Within r²SCAN, the (112) surface of SrPd2Si2 (I4/mmm) is found to have a surface energy of 0.99 J/m².
Within r²SCAN, monoclinic Ga2Mg3Se6 (001) (C2) is found to have a surface energy of 0.42 J/m².